Calculated properties

Formula  Symmetry  Theory  States at Fermi level with spin-orbit coupling [per eV per atom]
MnAu₄Zn  No. 12  r²SCAN  0.30